First-principles data

At the r2SCAN level, the fcc Cu Σ27(115)[1-10] symmetric tilt grain boundary with a solute N atom (most stable site, one solute atom per 1.00 nm²) shows a distance between the nitrogen solute and its closest copper neighbor of 1.92 Å, a Bader charge of the nitrogen solute of -1.24 e and a volume of the Voronoi polyhedron around the N solute of 7.6 Å3.